* otherwise H-saturated Si(110) surface, band of the bend of SiH bonded to Ge and two Si (mixed with the bend of SiH bonded to three Si; 2 modes per cell) at the reacting site after the step SiH2Cl2(g) → SiHCl2* + H* (at two bonded surface atoms (bare Ge and bare Ge)), slab model with a cell area of 1.3 nm²: r2SCAN+rVV10 (remark: the product may have lower forms) share of the assigned vibration in the band 65 %
* α-cristobalite SiO₂(101) surface with 4.9 NH₂/nm², band of the rock of NH2 bonded to Si (mixed with the motion of the slab's own bonds; Si-N stretch of NH2 bonded to Si; 9 modes per cell), slab model with a cell area of 1.6 nm²: r2SCAN+rVV10 (remark: one of several forms of this termination) share of the assigned vibration in the band 69 %